DFT results

compound	space group	case	theory	remark	formation energy [eV]
AlB3P2As2	R3m	neutral antisite Al on the As sublattice (4-fold site), 32-atom supercell, elemental reference states	LDA	-	1.70
SnSi5C6	Cm	neutral C self-interstitial, 24-atom supercell, elemental reference states	r2SCAN	doubtful: it includes the strain energy of another functional's geometry	5.54
Mn2V2O7	C2/m	neutral Mn vacancy, 33-atom supercell, elemental reference states	r²SCAN+rVV10	doubtful: it includes the strain energy of another functional's geometry	3.60
1T-SnSSe	-	neutral antisite Sn on the Se sublattice, 27-atom supercell, elemental reference states	LDA	doubtful: it includes the strain energy of another functional's geometry	1.43
InGaS2	R3m	neutral S vacancy (next to 3 Ga), 28-atom cell, from the pure elements	LDA	doubtful: it includes the strain energy of another functional's geometry	3.60
MnZnTe2	R3m	neutral Te-on-Mn antisite, 28-atom cell, from the pure elements	PBEsol	not the ground state	0.40
AgInPt3O8	R3m	neutral O vacancy (site 2 of 4), 26-atom supercell, elemental reference states	LAK	doubtful: it includes the strain energy of another functional's geometry	2.56
Hf5CN4	R-3m	neutral N vacancy (site 1 of 2), 30-atom supercell, elemental reference states	PET-OMat-S (machine-learned potential)	-	3.39
TaWS3Te	P3m1	neutral W self-interstitial, 24-atom supercell, elemental reference states	optB88-vdW	-	1.14
CoSbS	P2_13	neutral Co vacancy, 24-atom supercell, elemental reference states	MS2	doubtful: it includes the strain energy of another functional's geometry	2.80
In2NP	R3m	neutral P vacancy, 28-atom supercell, elemental reference states	PET-OMat-S (machine-learned potential)	-	0.28
NbSSe	P-6m2	neutral S vacancy, 24-atom supercell, elemental reference states	PBE+D3(BJ)	-	2.84
ordered Al0.5Ga0.5F3	P4/mmm	neutral antisite Al on the Ga sublattice, 32-atom supercell, elemental reference states	PBE	doubtful: it includes the strain energy of another functional's geometry	-3.89
W4S5Se3	Cm	neutral Se vacancy (site 2 of 3), 24-atom cell, from the pure elements	r2SCAN	doubtful: it includes the strain energy of another functional's geometry	2.87
half-Heusler LaPtBi	F-43m	neutral Bi self-interstitial, 24-atom supercell, elemental reference states	PET-OMat-S (machine-learned potential)	-	2.73
InGa3Al2P6	P-4m2	neutral antisite Al on the P sublattice (site 1 of 3), 24-atom supercell, elemental reference states	PBEsol	-	3.46